First-principles data

Task: estimate the r2SCAN+rVV10 result for t-phase ZrO2 (space group P42/nmc) with 12.5 cation% In and 12.5 cation% Nb (fully relaxed Zr24In4Nb4O64 supercell, one special quasi-random structure).
Answer: average volume per cation 33.83 Å³

Task: estimate the r2SCAN+rVV10 result for polar orthorhombic (Pca21) ZrO2 with Ca on 3.12% of the cation sites and compensating vacancies on 1.56% of the O sites ((001) film at 0% biaxial strain, one quasi-random Zr31CaO63 cell).
Answer: average volume per cation 34.07 Å³, average polar distortion amplitude per anion, measured from the fluorite positions 0.276 Å and in-plane film stress, averaged over the two in-plane directions (tensile > 0) 0.0 GPa

Task: estimate the r2SCAN+rVV10 result for wurtzite-structure AlN with 8.33% of its cation sites occupied by In ((0001) growth plane, 0% biaxial strain, disorder represented by a single quasi-random Al44In4N48 supercell).
Answer: average volume per cation 21.48 Å³, c-to-a ratio 1.605, ū (cell-averaged internal parameter) 0.3812 and in-plane film stress, averaged over the two in-plane directions (tensile > 0) -0.1 GPa

Q: What does r2SCAN+rVV10 give for polar o-Hf0.5Zr0.5O2 with 6.25% of the cations replaced by Sn (stress-free, single Hf15Zr15Sn2O64 special quasirandom structure, collective polarization reversal through the Pbcm intermediate with oxygen crossing the cation planes)?
A: The transition-state volume per cation is 32.65 Å³ and the calculated electronic band gap (at the transition state) is 4.45 eV.

Task: estimate the r2SCAN+rVV10 result for rock salt AlN with Gd on 25% of the cation sites (stress-free, one quasi-random Al36Gd12N48 cell).
Answer: average volume per cation 21.01 Å³

Q: What does r2SCAN+rVV10 give for N-doped Pca2₁ ZrO2 with N substituting on 3.12% of the anion sublattice and compensating O vacancies on 1.56% of O sites ((001) thin film biaxially strained by 0%, Zr32O61N2 simulation cell)?
A: The average volume per cation is 34.02 Å³, the average polar distortion amplitude per anion, measured from the fluorite positions is 0.273 Å and the in-plane film stress, averaged over the two in-plane directions (tensile > 0) is 0.0 GPa.

Q: What does r2SCAN+rVV10 give for zinc blende GaN with compensating vacancies on 2.08% of the cation sites and compensating vacancies on 2.08% of the N sites (stress-free, Ga47N47 cell)?
A: The average volume per cation is 22.56 Å³ and the M_tot per cell (spin only, FM start) is 2 μ_B.

Q: What does r2SCAN+rVV10 give for tetragonal (P42/nmc) Hf0.5Zr0.5O2 with Sr on 3.12% of the cation sites and compensating vacancies on 1.56% of the O sites (clamped to the polar phase's (111) plane at -1% biaxial strain, in its own lowest orientation, one quasi-random Zr16Hf15SrO63 cell) (remark: the tetragonal cell is distorted, and is tetragonal only on average)?
A: The average volume per cation is 33.59 Å³ and the in-plane film stress, averaged over the two in-plane directions (tensile > 0) is -0.8 GPa.

Q: What does r2SCAN+rVV10 give for polar orthorhombic (space group No. 29) HfO2 with Ce on 6.25% of cation sites, the dopants arranged to fill adjacent cation planes normal to c in turn (fully relaxed Hf30Ce2O64 supercell)?
A: The average volume per cation is 33.61 Å³ and the average polar distortion amplitude per anion, measured from the fluorite positions is 0.280 Å.

Task: estimate the r2SCAN+rVV10 result for polar orthorhombic (Pca21) Hf0.5Zr0.5O2 with Nd on 18.8% of the cation sites and compensating vacancies on 4.69% of the O sites (stress-free, one quasi-random Hf13Zr13Nd6O61 cell) (remark: the polar phase is strongly distorted).
Answer: average volume per cation 35.02 Å³ and average polar distortion amplitude per anion, measured from the fluorite positions 0.162 Å

Task: estimate the r2SCAN+rVV10 result for tetragonal (P42/nmc) ZrO2:Gd with Gd at a cation-site fraction of 6.25% and compensating V_O at an O-site fraction of 1.56% (in-plane lattice fixed to the polar phase's (001) plane at -1% biaxial strain, most stable orientation of this phase, one Zr30Gd2O63 special quasirandom structure).
Answer: average volume per cation 33.70 Å³ and in-plane film stress, averaged over the two in-plane directions (tensile > 0) -1.9 GPa

Task: estimate the r2SCAN+rVV10 result for Pca2₁ Hf0.5Zr0.5O2 with 18.8% Sc on cation sites, compensated by vacancies on 4.69% of O sites (fully relaxed Hf13Zr13Sc6O61 supercell, one special quasi-random structure) (remark: the polar phase is strongly distorted; a more distorted form of the stress-free polar phase is lower).
Answer: average volume per cation 33.20 Å³ and average polar distortion amplitude per anion, measured from the fluorite positions 0.188 Å

Task: estimate the r2SCAN+rVV10 result for polar o-Hf0.5Zr0.5O2 with 6.25% of the cations replaced by Ti (biaxially strained (0%) (111) film, single Hf15Zr15Ti2O64 SQS, coherent polarization reversal by exchange of the polar and nonpolar spacer layers) (remark: another path to the same state is lower).
Answer: transition-state volume per cation 34.78 Å³ and calculated electronic band gap (at the transition state) 3.88 eV

Task: estimate the r2SCAN+rVV10 result for rs-AlN with 20.8 cation% B (fully relaxed Al38B10N48 supercell, one special quasi-random structure).
Answer: average volume per cation 16.62 Å³

Task: estimate the r2SCAN+rVV10 result for tetragonal ZrO2 in P42/nmc with Al at 12.5% and Ti at 6.25% of the cation sites and O vacancies at 3.12% of the O sites for charge neutrality (fully relaxed Zr26Al4Ti2O62 supercell, one special quasi-random structure).
Answer: average volume per cation 33.14 Å³

Task: estimate the r2SCAN+rVV10 result for polar orthorhombic (Pca21) ZrO2 with Ce on 12.5% of the cation sites, with the dopants filling adjacent cation planes in turn, normal to the polar phase's a axis (stress-free, Zr28Ce4O64 cell).
Answer: average volume per cation 34.83 Å³ and average polar distortion amplitude per anion, measured from the fluorite positions 0.280 Å

Task: estimate the r2SCAN+rVV10 result for antipolar orthorhombic Pbca ZrO2 with a boron cation fraction of 12.5% and a compensating oxygen-vacancy concentration of 3.12% of O sites (fully relaxed Zr28B4O62 supercell, one special quasi-random structure).
Answer: average volume per cation 33.60 Å³

Task: estimate the r2SCAN+rVV10 result for O-deficient orthorhombic Pca2_1 ZrO2 with uncompensated vacancies on 4.69% of the O sites (mechanically free, Zr32O61 cell, homogeneous polarization reversal along the pathway through the tetragonal polymorph).
Answer: transition-state volume per cation 33.85 Å³ and calculated electronic band gap (at the transition state) 1.34 eV

Task: estimate the r2SCAN+rVV10 result for wurtzite-structure AlN with 33.3% of its cation sites occupied by Gd ((0001) film with ε_xx = ε_yy = +3% in the film plane, one Al32Gd16N48 SQS supercell, all dipoles reversed together via the layered hexagonal structure) (remark: 4f levels left out).
Answer: transition-state volume per cation 24.86 Å³, saddle-point c/a ratio 1.398 and calculated electronic band gap (at the transition state) 1.71 eV

Q: What does r2SCAN+rVV10 give for P21/c Hf0.5Zr0.5O2 with 3.12% of the cations replaced by Ba, charge-balanced by O vacancies at 1.56% site concentration (in-plane lattice fixed to the polar phase's (001) plane at -2% biaxial strain, most stable orientation of this phase, one Zr16Hf15BaO63 special quasirandom structure)?
A: The average volume per cation is 33.87 Å³ and the in-plane film stress, averaged over the two in-plane directions (tensile > 0) is -9.1 GPa.

Q: What does r2SCAN+rVV10 give for wurtzite AlN with Mg on 16.7% of the cation sites and Ta on 8.33% of the cation sites ((0001) film at -3% biaxial strain, one quasi-random Al36Mg8Ta4N48 cell, uniform polarization reversal through the layered hexagonal structure)?
A: The transition-state volume per cation is 19.11 Å³, the saddle-point c/a ratio is 1.504 and the calculated electronic band gap (at the transition state) is 0.87 eV.

Q: What does r2SCAN+rVV10 give for Ce-doped tetragonal Hf0.5Zr0.5O2 (P42/nmc) with 6.25% of the cation sites substituted (in-plane lattice fixed to the polar phase's (111) plane at -1% biaxial strain, most stable orientation of this phase, one Hf15Zr15Ce2O64 special quasirandom structure)?
A: The average volume per cation is 33.57 Å³ and the in-plane film stress, averaged over the two in-plane directions (tensile > 0) is -1.5 GPa.

Q: What does r2SCAN+rVV10 give for rs-Al0.83Sc0.17N with 16.7 cation% Y (fully relaxed Al32Sc8Y8N48 supercell, one special quasi-random structure)?
A: The average volume per cation is 19.98 Å³.

Q: What does r2SCAN+rVV10 give for Pca2_1 ZrO2:(La,Y) with 3.12% La and 3.12% Y on the cation sublattice and 1.56% charge-compensating V_O on the O sublattice (cell relaxed to zero stress, single Zr30LaYO63 SQS, all units switched together via the tetragonal structure)?
A: The transition-state volume per cation is 34.47 Å³ and the calculated electronic band gap (at the transition state) is 3.98 eV.

Task: estimate the r2SCAN+rVV10 result for tetragonal (P42/nmc) Hf0.5Zr0.5O2:Ga with Ga at a cation-site fraction of 12.5% and compensating V_O at an O-site fraction of 3.12% (in-plane lattice fixed to the polar phase's (001) plane at 0% biaxial strain, most stable orientation of this phase, one Hf14Zr14Ga4O62 special quasirandom structure) (remark: the tetragonal cell is distorted, and is tetragonal only on average).
Answer: average volume per cation 33.26 Å³ and in-plane film stress, averaged over the two in-plane directions (tensile > 0) 1.9 GPa

Q: What does r2SCAN+rVV10 give for wurtzite AlN with B on 4.17% of the cation sites ((0001) film at -1% biaxial strain, one quasi-random Al46B2N48 cell, lowest unconstrained path found for polarization reversal in 48 formula units)?
A: The transition-state volume per cation is 20.37 Å³, the saddle-point c/a ratio is 1.656 and the calculated electronic band gap (at the transition state) is 4.63 eV.

Q: What does r2SCAN+rVV10 give for wurtzite GaN with Gd on 16.7% of the cation sites ((0001) film at -1% biaxial strain, one quasi-random Ga40Gd8N48 cell)?
A: The average volume per cation is 24.38 Å³, the c-to-a ratio is 1.630, the ū (cell-averaged internal parameter) is 0.3779 and the in-plane film stress, averaged over the two in-plane directions (tensile > 0) is -3.4 GPa.

Task: estimate the r2SCAN+rVV10 result for polar orthorhombic (Pca21) ZrO2 with Sc on 12.5% of the cation sites and Ta on 12.5% of the cation sites (stress-free, one quasi-random Zr24Sc4Ta4O64 cell, uniform polarization reversal through the tetragonal structure).
Answer: transition-state volume per cation 33.51 Å³ and calculated electronic band gap (at the transition state) 4.21 eV

Task: estimate the r2SCAN+rVV10 result for wurtzite-structure AlN with 8.33% of its cation sites occupied by Gd ((0001) film, ε_xx = ε_yy = +1%, single SQS cell (Al44Gd4N48), lowest unconstrained switching pathway found, 48 f.u. switched) (remark: 4f levels left out).
Answer: transition-state volume per cation 22.45 Å³, saddle-point c/a ratio 1.582 and calculated electronic band gap (at the transition state) 3.72 eV

Q: What does r2SCAN+rVV10 give for wurtzite-structure GaN with 20.8% of its cation sites occupied by B (fully relaxed, one Ga38B10N48 SQS, uniform switching through the layered hexagonal (P6_3/mmc) structure)?
A: The transition-state volume per cation is 21.86 Å³, the saddle-point c/a ratio is 1.736 and the calculated electronic band gap (at the transition state) is 2.08 eV.

Task: estimate the r2SCAN+rVV10 result for B1-phase AlN with Zn occupying 16.7% and Hf occupying 16.7% of cation sites (fully relaxed Al32Zn8Hf8N48 supercell, one special quasi-random structure).
Answer: average volume per cation 18.50 Å³

Task: estimate the r2SCAN+rVV10 result for Hf0.5Zr0.5O2 (polar orthorhombic, No. 29) doped with Sc on 6.25% of cation sites and F on 3.12% of anion sites (no applied stress, one quasirandom Hf15Zr15Sc2O62F2 supercell, lowest-energy route found for polarity inversion of 32 f.u., path unconstrained).
Answer: transition-state volume per cation 33.22 Å³ and calculated electronic band gap (at the transition state) 4.60 eV